Simulation summary

Compound & Symmetry & Functional & Real permittivity ε′ at 633 nm & Imaginary relative permittivity (2nk) at 633 nm \\
\hline
Ca$_{2}$Ga$_{7}$Pd & P-4m2, #115 & r2SCAN meta-GGA & -0.54 & 30 \\
BaMgInGe2 & I-4m2 & r2SCAN meta-GGA & 10 & 19 \\
CaYAg3 & Cmcm & r2SCAN meta-GGA & -11 & 8.4 \\
Cu$_{2}$RuSc$_{4}$ & R-3m, #166 & r2SCAN meta-GGA & 1.3 & 15 \\